compound; space group; system; theory; remark; result
Zn2In2S5; R3m; -; r2SCAN+SOC; The undoped crystal's own electrons and holes change the coefficient by 10 μV/K or more up to 10¹⁹ per cm³ at 600 K and up to 10¹⁹ at 900 K, and the second set's often at heavier doping and lower temperature too. Those values, of which some even have their sign reversed, hang on the gap, and on giving electrons and holes the same relaxation time. r2SCAN usually makes a gap too narrow. HSE06 gives these bands a gap of 0.85 eV; c-axis Seebeck coefficient α_c (undoped, T = 900 K) -286 μV K⁻¹
Zr2RuAu; P4/mmm, no. 123; -; r2SCAN; -; "magnitude of C_Q(Zr) 0.522 MHz; highest Zr NQR frequency 0.157 MHz; zz component of the Ru electric-field-gradient tensor in its principal axis system 1.12 ×10²¹ V/m²"
CeGa6; P4/nbm, no. 125; -; r2SCAN; -; "electron occupation of the 5d subshell per cerium atom 2.3; occupied Ce 5d band centre relative to E_F -2.55 eV; electron occupation of the 4f subshell per cerium atom 1.2; occupied Ce 4f band centre relative to E_F -0.47 eV; electron occupation of the 4s subshell per gallium atom 1.0; occupied Ga 4s band centre relative to E_F -6.73 eV"
RhPt9Sn2; P4/mmm, no. 123; -; r2SCAN+SOC; -; MCA energy -2.8 meV per magnetic atom
As2TeSe2; C2/m; F on Te's site, in the growth that favours it most; r2SCAN+rVV10 with HSE06 band edges; -; "energy of formation for net charge +1 with the electron chemical potential at the VBM 0.56 eV; energy of formation for net charge 0 with the electron chemical potential at the VBM 1.36 eV; energy of formation for net charge -1 with the electron chemical potential at the VBM 1.94 eV"
palmierite-type Sr3(PO4)2; -; at 300 K; r2SCAN; -; "lattice thermal conductivity including grain-boundary scattering (100 nm grains) 1.8 W m-1 K-1; phononic thermal diffusivity 0.89 mm²/s; heat-capacity-weighted mean anharmonic linewidth relative to frequency (%) 3.1"
Sc4RuAg; P4/mmm, no. 123; -; r2SCAN; -; site-resolved magnetic moment (Ru) 0.09 μ_B
HgAt3; C2, no. 5; -; r2SCAN+rVV10; -; "zz component of the Hg electric-field-gradient tensor in its principal axis system 9.44 ×10²¹ V/m²; EFG asymmetry parameter η at the Hg site 0.58; magnitude of C_Q(Hg) 88.3 MHz; highest Hg NQR frequency 46.6 MHz"
In5As3S3; Pmm2; -; r2SCAN+SOC; The undoped crystal's own electrons and holes change the coefficient by 10 μV/K or more up to 10¹⁸ per cm³ at 900 K, and the second set's often at heavier doping and lower temperature too. Those values hang on the gap, and on giving electrons and holes the same relaxation time. r2SCAN usually makes a gap too narrow. HSE06 gives these bands a gap of 0.98 eV; "undoped a-axis Seebeck coefficient at 600 K 9 μV K⁻¹; undoped a-axis Seebeck coefficient at 900 K -17 μV K⁻¹"
Mg2Ir5PtB2; P4/mbm, no. 127; -; r2SCAN; -; "zz component of the Pt electric-field-gradient tensor in its principal axis system 15.3 ×10²¹ V/m²; EFG asymmetry parameter η at the Pt site 0.00"
Ti4MnIr; P4/mmm; -; r2SCAN+SOC; -; "magnetocrystalline anisotropy constant 0.041 MJ/m³; MCA energy 0.023 meV per magnetic atom"
La2NiFeO6; C2/m, no. 12; -; r2SCAN; -; Θ_CW 2.2 K
CaAg6F12; P-1, no. 2; -; r2SCAN shifted to the HSE06 gap; -; "refractive index in the long-wavelength limit 2.16; optical dielectric constant 4.76; n at 589 nm 1.40; double refraction at long wavelengths 0.690; Δn at 589 nm 0.351; direct absorption onset at α = 1 μm⁻¹ 1.62 eV"
Hf3Co2Ga4; P-6, no. 174; -; r2SCAN+SOC; -; "magnetocrystalline anisotropy constant -0.080 MJ/m³; MCA energy -0.071 meV per magnetic atom"
CsCuPuSe3; Cmcm, no. 63; -; r2SCAN+rVV10 shifted to the HSE06 gap; -; n at 589 nm 2.19
C10H12N4O2SZn; P-1, no. 2; -; r2SCAN+rVV10 shifted to the HSE06 gap; -; Abbe value 7.2